As measured, AlSb (F-43m) has a thermal conductivity of 0.6 W/(cm K) (298 K, lattice part). At the Boltzmann equation in r2SCAN+rVV10 level, AlSb in F-43m shows a fraction of the phonon thermal conductivity carried by interband tunneling at room temperature (r2SCAN BTE) of 0.56 %, a highest-to-lowest directional ratio of lattice thermal conductivity κl at room temperature obtained by solving the BTE with r2SCAN force constants of 1.00, a lattice thermal conductivity along the least conductive direction at room temperature (dispersion-corrected r2SCAN) of 56.3 W/(m K), an average phonon linewidth-to-frequency ratio at room temperature from the Boltzmann transport equation with r2SCAN of 0.18 % and a mean κ_lat at room temperature obtained by solving the phonon Boltzmann equation with r2SCAN force constants of 56.30 W/(m K). According to Boltzmann equation in r2SCAN, tetragonal Al2TeO6 in P4_2/mnm has a fraction of the phonon thermal conductivity carried by interband tunneling at room temperature (r2SCAN BTE) of 1.24 %, a highest-to-lowest directional ratio of lattice thermal conductivity κl at room temperature obtained by solving the BTE with r2SCAN force constants of 1.15, a 300 K lattice thermal conductivity (LTC) in the lowest-κ direction from r2SCAN Boltzmann transport calculations of 31.07 W/(m K), an average phonon linewidth-to-frequency ratio at room temperature from the Boltzmann transport equation with r2SCAN of 0.61 % and a Tr(κL)/3 (r2SCAN, T = 300 K) of 32.59 W/(m K). At the Boltzmann equation in r2SCAN level, orthorhombic Ga2Sn2S5 in Pna2_1 shows a fraction of the phonon thermal conductivity carried by interband tunneling at room temperature (r2SCAN BTE) of 13.98 %, a highest-to-lowest directional ratio of lattice thermal conductivity κl at room temperature obtained by solving the BTE with r2SCAN force constants of 1.23, a 300 K lattice thermal conductivity (LTC) in the lowest-κ direction from r2SCAN Boltzmann transport calculations of 1.31 W/(m K), an average phonon linewidth-to-frequency ratio at room temperature from the Boltzmann transport equation with r2SCAN of 2.21 %, a mean κ_lat at room temperature obtained by solving the phonon Boltzmann equation with r2SCAN force constants of 1.41 W/(m K) and a mean phonon thermal conductivity κph at room temperature and 20 nm grain size calculated with the r2SCAN functional of 0.639 W/(m K). At the Boltzmann equation in r2SCAN level, AgZnInTe3 in Cm shows a fraction of the phonon thermal conductivity carried by interband tunneling at room temperature (r2SCAN BTE) of 2.43 %, a highest-to-lowest directional ratio of lattice thermal conductivity κl at room temperature obtained by solving the BTE with r2SCAN force constants of 1.25, a 300 K lattice thermal conductivity (LTC) in the lowest-κ direction from r2SCAN Boltzmann transport calculations of 2.28 W/(m K), an average phonon linewidth-to-frequency ratio at room temperature from the Boltzmann transport equation with r2SCAN of 2.67 % and a Tr(κL)/3 (r2SCAN, T = 300 K) of 2.5 W/(m K). According to Boltzmann equation in r2SCAN, trigonal SrSiTeO6 in P312 has a fraction of the phonon thermal conductivity carried by interband tunneling at room temperature (r2SCAN BTE) of 1.59 %, a highest-to-lowest directional ratio of lattice thermal conductivity κl at room temperature obtained by solving the BTE with r2SCAN force constants of 2.04, a 300 K lattice thermal conductivity (LTC) in the lowest-κ direction from r2SCAN Boltzmann transport calculations of 6.29 W/(m K), an average phonon linewidth-to-frequency ratio at room temperature from the Boltzmann transport equation with r2SCAN of 0.94 % and a Tr(κL)/3 (r2SCAN, T = 300 K) of 10.7 W/(m K). At the Boltzmann equation in r2SCAN+rVV10 level, triclinic In5SnSb3Te in P1 shows a fraction of the phonon thermal conductivity carried by interband tunneling at room temperature (r2SCAN BTE) of 1.87 % and an average phonon linewidth-to-frequency ratio at room temperature from the Boltzmann transport equation with r2SCAN of 1.42 %. At the Boltzmann equation in r2SCAN+rVV10 level, tetragonal ordered Mg0.5Hg0.25Cd0.25S in I-42m shows a fraction of the phonon thermal conductivity carried by interband tunneling at room temperature (r2SCAN BTE) of 4.52 %, a highest-to-lowest directional ratio of lattice thermal conductivity κl at room temperature obtained by solving the BTE with r2SCAN force constants of 2.14, a 300 K lattice thermal conductivity (LTC) in the lowest-κ direction from r2SCAN Boltzmann transport calculations of 1.96 W/(m K), an average phonon linewidth-to-frequency ratio at room temperature from the Boltzmann transport equation with r2SCAN of 2.29 % and an average κ_lat (r2SCAN+vdW, 300 K) of 3.4 W/(m K). According to Boltzmann equation in r2SCAN, huntite-type YGa3(BO3)4 in R32 has a fraction of the phonon thermal conductivity carried by interband tunneling at room temperature (r2SCAN BTE) of 12.00 %, a highest-to-lowest directional ratio of lattice thermal conductivity κl at room temperature obtained by solving the BTE with r2SCAN force constants of 1.30, a 300 K lattice thermal conductivity (LTC) in the lowest-κ direction from r2SCAN Boltzmann transport calculations of 4.08 W/(m K), an average phonon linewidth-to-frequency ratio at room temperature from the Boltzmann transport equation with r2SCAN of 2.00 % and a Tr(κL)/3 (r2SCAN, T = 300 K) of 4.49 W/(m K). At the Boltzmann equation in r2SCAN level, monoclinic InAl2P3 in Cc shows a fraction of the phonon thermal conductivity carried by interband tunneling at room temperature (r2SCAN BTE) of 0.00 %, a highest-to-lowest directional ratio of lattice thermal conductivity κl at room temperature obtained by solving the BTE with r2SCAN force constants of 1.21, a 300 K lattice thermal conductivity (LTC) in the lowest-κ direction from r2SCAN Boltzmann transport calculations of 21.69 W/(m K), an average phonon linewidth-to-frequency ratio at room temperature from the Boltzmann transport equation with r2SCAN of 0.50 % and a Tr(κL)/3 (r2SCAN, T = 300 K) of 24.39 W/(m K). At the Boltzmann equation in r2SCAN+rVV10 level, sulvanite-type Cu3TaTe4 shows a fraction of the phonon thermal conductivity carried by interband tunneling at room temperature (r2SCAN BTE) of 1.02 %, a highest-to-lowest directional ratio of lattice thermal conductivity κl at room temperature obtained by solving the BTE with r2SCAN force constants of 1.00, a 300 K lattice thermal conductivity (LTC) in the lowest-κ direction from r2SCAN Boltzmann transport calculations of 5.00 W/(m K), an average phonon linewidth-to-frequency ratio at room temperature from the Boltzmann transport equation with r2SCAN of 1.03 % and a mean κ_lat at room temperature obtained by solving the phonon Boltzmann equation with r2SCAN force constants of 5.00 W/(m K). At the Boltzmann equation in r2SCAN level, CaTeO4 in Pbcn shows a fraction of the phonon thermal conductivity carried by interband tunneling at room temperature (r2SCAN BTE) of 5.24 %, a highest-to-lowest directional ratio of lattice thermal conductivity κl at room temperature obtained by solving the BTE with r2SCAN force constants of 1.83, a 300 K lattice thermal conductivity (LTC) in the lowest-κ direction from r2SCAN Boltzmann transport calculations of 4.23 W/(m K), an average phonon linewidth-to-frequency ratio at room temperature from the Boltzmann transport equation with r2SCAN of 1.53 %, a mean κ_lat at room temperature obtained by solving the phonon Boltzmann equation with r2SCAN force constants of 5.64 W/(m K) and a mean phonon thermal conductivity κph at room temperature and 20 nm grain size calculated with the r2SCAN functional of 2.19 W/(m K). According to Boltzmann equation in r2SCAN+rVV10, monoclinic NdGaTe2 in P2_1/m has a fraction of the phonon thermal conductivity carried by interband tunneling at room temperature (r2SCAN BTE) of 13.48 %, a κL,max/κL,min (r2SCAN+vdW, 300 K) of 1.15, a lattice thermal conductivity along the least conductive direction at room temperature (dispersion-corrected r2SCAN) of 1.13 W/(m K), an average frequency-normalised phonon broadening at room temperature from r2SCAN including dispersion interactions of 6.3 % and a mean κ_lat at room temperature obtained by solving the phonon Boltzmann equation with r2SCAN force constants of 1.22 W/(m K).